WC gives hexagonal Al3B10Mg2 in #191 a density of states within about 0.4 eV of the Fermi level of 0.101 states/eV per atom.
r²SCAN+rVV10 gives a neutral aluminum vacancy (site 2 of 2) in monoclinic Al3NbRu6Ti2 in #12 (cell size N_atoms = 24) a density of states within about 0.4 eV of the Fermi level of 0.756 states/eV per atom.
PBEsol predicts that an arsenic-on-silicon substitution in monoclinic EuPt2Si2 in #12 (substitution level 1/12) has a density of states within about 0.4 eV of the Fermi level of 1.486 states/eV per atom, a net spin moment of the cell of 0.049 μB and a largest spin moment on one atom of 6.645 μB.
PBEsol predicts that orthorhombic AlGe3W2 in #38 has a density of states within about 0.4 eV of the Fermi level of 0.329 states/eV per atom, a shear modulus (Hill average) of 139.7 GPa, a Young's modulus (Hill average) of 336.4 GPa, a highest zone-centre vibration of the computed cell of 360.0 cm⁻¹, an energy of mixing from WGe2 and WAl2 in the I4/mmm structure of -73.44 meV/atom and a Poisson's ratio (Hill average) of 0.204.
HSE06+D3(BJ) predicts that monoclinic IrPt2S6 in #12 has a density of states within about 0.4 eV of the Fermi level of 0.306 states/eV per atom.
r2SCAN gives a neutral uranium vacancy in tetragonal O2TeU2 in #139 (cell size N_atoms = 25) (remark: doubtful) a density of states within about 0.4 eV of the Fermi level of 0.606 states/eV per atom and a spin polarisation near the Fermi level of 99.40 %.
LDA gives trigonal HfSe2Te2Zr in #164 a density of states within about 0.4 eV of the Fermi level of 0.239 states/eV per atom.
HSE06 gives a mercury-on-gold substitution in trigonal AuGa3Ge2La3 in #157 (substitution level 1/6) a density of states within about 0.4 eV of the Fermi level of 0.369 states/eV per atom.
r2SCAN predicts that a neutral La vacancy (site 2 of 2) in La3Pt2Si4 in C2/m (27-atom cell) has a density of states within about 0.4 eV of the Fermi level of 0.556 states/eV per atom.
TM predicts that Mg3Ge2 in P4/mbm has a density of states within about 0.4 eV of the Fermi level of 0.298 states/eV per atom.
PBEsol gives tetragonal PtRuTa2 in #139 a density of states within about 0.4 eV of the Fermi level of 0.722 states/eV per atom.
PBEsol predicts that a titanium-on-aluminum substitution in G-phase Al12Mn (substitution level 1/24) has a density of states within about 0.4 eV of the Fermi level of 0.409 states/eV per atom.
PBEsol predicts that neutral nitrogen in an interstitial position in trigonal Co2In3Zr3 in #157 (cell size N_atoms = 24) has a density of states within about 0.4 eV of the Fermi level of 0.607 states/eV per atom.
r²SCAN+SOC predicts that a lanthanum-on-yttrium substitution in hexagonal CuMg3Si2Y3 in #189 (substitution level 1/9) has a density of states within about 0.4 eV of the Fermi level of 0.339 states/eV per atom.
HSE06 gives a neutral tin antisite on the palladium site (next to 3 Sn and 6 Y) in trigonal PdSnY in #157 (cell size N_atoms = 27) a density of states within about 0.4 eV of the Fermi level of 0.296 states/eV per atom.
r2SCAN gives a neutral iron vacancy in tetragonal AlFe2Zn in #139 (cell size N_atoms = 36) a density of states within about 0.4 eV of the Fermi level of 0.510 states/eV per atom, a spin polarisation near the Fermi level of -35.96 %, a net spin moment of the cell of 42.18 μB and a largest spin moment on one atom of 2.767 μB.